Computed values

formula, space group, system, theory, remark, result
Mo(NH3)F5* dissociation to Mo(NH3)F4* and F* on the Mo/N termination of β-Mo2N(001), -, -, r2SCAN+rVV10//rev-vdW-DF2, the same calculation in rev-vdW-DF2 missed its lab check; may include the slab's own magnetism; the top lies below the separated reactants or products, activation barrier from the adsorbed reactant -0.06 eV
single Ru atom adsorbed on the bare Ta-terminated θ-TaN(0001) surface, -, no chemical reaction with the support, RPBE, the same calculation in r2SCAN+rVV10 missed its lab check, binding energy against the free atom (positive if bound) 6.53 eV
exchange reaction SiH3N(CH3)2(g) + AlI3(g) → SiH2IN(CH3)2(g) + AlHI2(g), -, -, ωB97X-D3(BJ), -, reaction entropy at 298 K and 1 bar 3.5 J/(mol K); zero-point contribution to the reaction enthalpy -1.1 kJ/mol
"CoCl2 + NH3 + H2 thermal ALD of Co on an Co(0001) substrate, reactants dosed in the order listed", -, "doses: 10 Pa for 2 s then 100 Pa for 10 s then 100 Pa for 10 s, with 5 s purges", a mean-field microkinetic model on r2SCAN+rVV10//rev-vdW-DF2 (worse than guessing on published processes), "this model missed its lab check; growth may be false or begin too cold, as the functionals may put it too far downhill; self-limited growth", net Co growth per cycle (400 °C) 0.43 atoms/nm²
a-Si3N4 with 4.3 NH2/nm² and 4.3 NH/nm², -, "reaction [C6H5S]* + Ru(tmm)(CO)3 → [C6H5S]Ru(tmm)(CO)2* + CO (Ru(tmm)(CO)3 = tricarbonyl(trimethylenemethane)ruthenium) at a full inhibitor layer of benzenethiol (bound by PhSH + NH2* → C6H5S* + NH3; 3.4 per nm²), 10 Pa gas pressure, 1.16 nm² cell", transition-state theory on rev-vdW-DF2//r2SCAN+rVV10, not checked against measurements; a higher saddle may lie on the way; an unconfirmed saddle; its edge-sharing tetrahedra may be unusually reactive; one patch of a glass that a learned potential made; the slab has a lower form; with estimated vibrations, "log10 of the net rate per site in s⁻¹, ignoring competing reactions (150 °C) -33.8; log10 of the net rate per site in s⁻¹, ignoring competing reactions (250 °C) -27.4; log10 of the net rate per site in s⁻¹, ignoring competing reactions (350 °C) -23.0"
interface model of orthorhombic Hf0.5Zr0.5O2(100) on a-SiO2, -, Si atom (bonded to 3 O at 1.64 to 1.73 Å and 1 Hf at 2.83 Å; 1.3 Å from the defect's centre; 0.4 Å into the amorphous SiO2 from the interface) at an O vacancy (charge -1; spin moment 1 μB; 0.3 Å into the orthorhombic Hf0.5Zr0.5O2 from the interface) in a stack, PBEsol ΔSCF on HSE06 geometries, atoms' shifts narrowly missed their lab check; one small model of the interface; the alloy is an ordered stand-in; the mean of any spin-split line; the frozen core made Si's shifts 12% too large in test molecules, core-level Si 2p binding-energy shift (relative to the mean line inside the amorphous SiO2 without the defect) -2.28 eV
gaseous Sn(SH), -, name: (sulfanyl)tin, ωB97M-V//ωB97X-D3(BJ), -, change in the cation's energy on relaxing from the neutral's geometry -0.03 eV; change in the anion's energy on relaxing from the neutral's geometry -0.14 eV
"e + SiH2(SH) → H + SiH(SH)+ + 2e (dissociative ionization, gas phase)", -, -, B2GP-PLYP-D3(BJ)//ωB97X-D3(BJ), not checked against measurements, thermochemical threshold energy at 0 K 10.96 eV
bare rutile TiO2(110), -, "etch step HF(g) → F (on 1 Ti) + H (on 1 O) (HF splitting its H-F bond, starting over Ti and O), 1.15 nm² cell", rev-vdW-DF2//r2SCAN+rVV10, not checked against measurements; sensitive to the slab's thickness, reaction energy (from the separated reactants to the product) -1.48 eV
amorphous In-Ga-Zn oxide (In:Ga:Zn = 4:2:3), -, "O atom (bonded to 3 In and 1 Zn; 3.85 Å from the defect) at interstitial H (charge +1; as a hydroxyl; nearest metals Zn at 2.3 Å, In at 2.6 Å, In at 2.6 Å, Zn at 2.6 Å and In at 3.0 Å)", DFT-r2SCAN, such values missed their lab check; a learned potential made the glass; the structure isn't a minimum in HSE06; includes a lasting rearrangement of the glass, quadrupole coupling C_Q of ¹⁷O -2.11 MHz; field-gradient asymmetry η 0.61
formation of the loosely bound complex SnCl(NH3)⁻ and a free Cl atom by DEA to SnCl2(NH3) in the gas phase, -, -, CCSD(T)//ωB97X-D3(BJ), not checked against measurements, thermochemical threshold energy at 0 K 3.20 eV
niobium carbide NbC, Fm-3m, "(111) facet, 15.5 Å thick slab with C- and Nb-terminated faces, cleaved between planes 1.29 Å apart, relaxed in a (1×1) surface cell", DFT-r2SCAN, -, work function (on the side cut with C outermost) 7.23 eV; work function (on the side cut with Nb outermost) 4.50 eV